{"formula": "Au2Ba", "sg": "I4_1/amd, no. 141", "case": "(1 1 0) surface, film thickness 4.7 Å", "xc": "hybrid DFT (HSE06)", "computed bandgap energy [eV]": 0.00}
{"formula": "ordered MoS0.5SeTe0.5", "case": "neutral Se vacancy (V_Se) (site 1 of 2) in a sheet, supercell size: 36 atoms", "xc": "hybrid DFT (HSE06)", "computed widest gap in the density of states around EF [eV]": 1.310, "computed E_gap (HOMO-LUMO) [eV]": 1.310}
{"formula": "RhAg2F8", "sg": "C2/m", "xc": "r²SCAN-L", "net spin moment [μ_B/atom]": 0.19}
{"formula": "Pt5S2Se3Te5", "sg": "P3m1", "case": "Sb substituting for Te (site 4 of 5), 1 in 15", "xc": "optB88-vdW", "remark": "doubtful: it includes the strain energy of another functional's geometry", "ΔE_sub [eV]": 0.16}
{"formula": "GaAl7P7As", "sg": "Cm", "xc": "OFR2", "computed widest gap in the density of states around EF [eV]": 1.601, "computed E_gap (HOMO-LUMO) [eV]": 1.601}
{"formula": "Rh2CoAl3", "sg": "P4/mmm", "case": "(101) surface, 11.1 Å film", "xc": "DFT (PBEsol)", "density of states N(E) averaged over approximately EF ± 0.2 eV [states/eV per atom]": 0.359, "maximum atom-resolved spin moment [Bohr magnetons]": 0.000}
{"formula": "BiZnCu", "sg": "F-43m, no. 216", "case": "Te-on-Bi substitution (Te_Bi), 12.5% Te substitution", "xc": "WC", "density of states N(E) averaged over approximately EF ± 0.4 eV [states/eV per atom]": 0.320}
{"formula": "ordered Hf0.5Ti3.5CN", "sg": "Pmm2, no. 25", "xc": "rMS-RPBEl", "density of states N(E) averaged over approximately EF ± 0.4 eV [states/eV per atom]": 0.545}